## MnFeAuC [P2/m]
r2SCAN meta-GGA results
magnetic moment: 1.18 μB per atom

## Ru7Al2 [P-3m1]
WC results
magnetic moment: 0.17 μB per atom